DFT results

At the r2SCAN+rVV10 level, the reaction O-H* + Ti(NMe2)4 → O-Ti(NMe2)3* + HNMe2 (first ligand exchange) on hydroxylated rutile-SnO2(110) carrying 4.7 terminal OH nm⁻² and 4.7 bridging OH nm⁻² (1.29 nm² slab cell) (remark: sensitive to the slab's thickness) shows a d(Ti-O) of the new bond, product of 1.93 Å.